ScGa2AlO6 in R3, Zn substituting for Ga (site 2 of 2), 1 in 8 / PBE / calculated widest gap near the Fermi level 3.406 eV / calculated gap between filled and empty levels 0.000 eV